PBEsol run on CoFe3N4 [Pc] finished: mean bond length between the Co site and its 4 nearest neighbours = 1.826 Å